Calculated properties

Crystal, Space group, System, Functional, Remark, Result
RuNi3Ge3Si, Pm, "+2.4% biaxial strain in the (001) plane, other dimensions held", r²SCAN+rVV10, -, DOS within ~0.2 eV of EF 0.274 states/eV per atom
bct Sn, I4/mmm, "-3.6% uniaxial strain along [100], other dimensions held", WC+SOC, -, DOS within ~0.2 eV of EF 0.541 states/eV per atom; average Fermi velocity 14.94 10⁵ m/s
HfAu2 intermetallic, I4/mmm, -, LAK, -, DOS within ~0.2 eV of EF 0.455 states/eV per atom; average Fermi velocity 3.346 10⁵ m/s
Mo1 O5 Si1, Amm2, -, DFT-PBEsol, -, DOS within ~0.2 eV of EF 0.167 states/eV per atom
S1 Se1 Ti1, P2/m, lattice parameters set to HfSSe values, PBE+D3(BJ), doubtful, DOS within ~0.2 eV of EF 0.175 states/eV per atom
beryllium, P63/mmc, -, DFT (LDA), -, DOS within ~0.2 eV of EF 0.056 states/eV per atom
C15 KBi2, -, -, PBEsol+D3(BJ), "doubtful: the k-mesh, or the interpolation on it, may be too coarse", DOS within ~0.2 eV of EF 0.613 states/eV per atom
S1 Se1 V2, Pmmn, -, DFT-PBE, -, DOS within ~0.2 eV of EF 0.852 states/eV per atom
Ta5NbC3, Cm, -3% biaxial strain in the (100) plane, DFT-PBEsol, -, DOS within ~0.2 eV of EF 0.276 states/eV per atom; strain energy per atom 42.29 meV per atom; mean in-plane stress σ∥ (positive = tensile) -17.01 GPa
Al1 As4 B2 Ga1, Pmm2, -, DFT-PBEsol, -, DOS within ~0.2 eV of EF 0.307 states/eV per atom
K2TiMoO6 (potassium titanium molybdenum oxide), P4/mmm, at p = 5 GPa, DFT-r2SCAN, -, DOS within ~0.2 eV of EF 0.091 states/eV per atom
MoReS4, P-6m2, on the lattice of MoReSe4, LAK, -, DOS within ~0.2 eV of EF 0.405 states/eV per atom
anatase vanadium dioxide, I41/amd, lattice parameters set to TiO2 values, DFT-PBEsol, -, DOS within ~0.2 eV of EF 0.733 states/eV per atom; spin polarisation near the Fermi level 99.96 %; largest local magnetic moment (spin contribution) 1.283 μB
Ge2 In1 Sc1 Te5, P3m1, -, DFT-r2SCAN, doubtful, DOS within ~0.2 eV of EF 0.106 states/eV per atom
L12 ScPt3, Pm-3m, -, DFT (LDA), -, DOS within ~0.2 eV of EF 0.656 states/eV per atom; average Fermi velocity 4.057 10⁵ m/s; shear modulus (VRH average) 116.7 GPa; Young's modulus E in the Hill approximation 302.4 GPa; elastic constant C11 361.9 GPa; elastic constant C12 190.2 GPa
B2 C1 Ge1 Pb1, Ima2, at p = 6 GPa, DFT-PBEsol, doubtful, DOS within ~0.2 eV of EF 0.158 states/eV per atom